DFT results

| crystal | symmetry | functional | result |
|---|---|---|---|
| NbNiTe2 | P21/c | r2SCAN+rVV10 | average Ni Bader charge -0.26 e; average Nb Bader charge 1.15 e; average Te Bader charge -0.44 e |
| Mg4PdAu3 | R-3m | r2SCAN | interband contribution to ε2 at 0.5 eV 94; interband contribution to ε2 at 0.75 eV 30; interband contribution to ε2 at 1 eV 25; interband contribution to ε2 at 1.25 eV 26; interband contribution to ε2 at 1.5 eV 23; interband contribution to ε2 at 2 eV 13 |
| CoMn(PO4)2 | No. 11 | r2SCAN+U shifted to the HSE06 gap | calculated absorption onset energy minus bandgap 0.01 eV; energy at which direct absorption first reaches 10 per micrometre 2.84 eV; coefficient of direct absorption for 589 nm light 0.00 per μm; limiting efficiency of a 0.5-micrometre-thick solar cell based on the direct absorption spectrum 15.7 % |
| Ca4YAg5 | No. 123 | r2SCAN | reflectivity (450 nm) 48 %; reflectivity (550 nm) 60 %; reflectivity (633 nm) 62 %; reflectivity (650 nm) 61 % |
| K4La3NpSe8 | No. 166 | r2SCAN+rVV10 shifted to the HSE06 gap | long-wavelength refractive index 2.25; electronic part of the relative permittivity (εel) 5.07; index of refraction n for 589 nm light 2.48; static electronic birefringence 0.180; optical anisotropy Δn (589 nm) 0.366; energy at which direct absorption first reaches 1 per micrometre 2.14 eV |
| Ca2Ag2F7 | C2/m | r2SCAN | energy separation between the spin-up and spin-down valence band maxima 0.22 eV; spin splitting between the conduction band edges 2.68 eV |
| yttrium pyrogermanate | No. 2 | r2SCAN | CBM effective mass 0.50 m0 |
| VPtB | No. 63 | r2SCAN | interband contribution to ε2 at 0.5 eV 79; interband contribution to ε2 at 0.75 eV 51; interband contribution to ε2 at 1 eV 34; interband contribution to ε2 at 1.25 eV 32; interband contribution to ε2 at 1.5 eV 34; interband contribution to ε2 at 2 eV 27 |
| La2PtSi3 | Fmmm | r2SCAN | real part ε1 of the complex permittivity for 633 nm light 4.4; imaginary part of the dielectric constant at a wavelength of 633 nm 20 |
| La3Zn9Al2 | No. 71 | r2SCAN | hyperbolic window width 0.00 eV; mean imaginary part of the interband dielectric function from 800 to 2500 nm 46 |
| KMnVS3 | No. 63 | r2SCAN | distance to the convex hull 61 meV per atom; atomisation energy per atom 4.19 eV atom⁻¹; mass density 3.15 g/cm³ |
| LaAu4Al8Ge | I4/mmm | r2SCAN | 5d-projected local density of states at the Fermi level per eV per lanthanum atom 0.51; 4f-projected local density of states at the Fermi level per eV per lanthanum atom 0.10; 5d-projected local density of states at the Fermi level per eV per gold atom 0.040; 3p-projected local density of states at the Fermi level per eV per aluminum atom 0.22; 4s-projected local density of states at the Fermi level per eV per germanium atom 0.016; 4p-projected local density of states at the Fermi level per eV per germanium atom 0.19 |
| CaSc3Ga4 | P4/mmm | r2SCAN | reflectivity (450 nm) 60 %; reflectivity (550 nm) 57 %; reflectivity (633 nm) 55 %; reflectivity (650 nm) 55 % |
| ScFeNiP2 | No. 119 | r2SCAN | B0 160 GPa |
| RbCO | No. 139 | r2SCAN | ΔE(VB1–VB2) 0.00 eV |
| MgNi3Rh3P4 | No. 187 | r2SCAN | mean imaginary part of the interband dielectric function from 800 to 2500 nm 34 |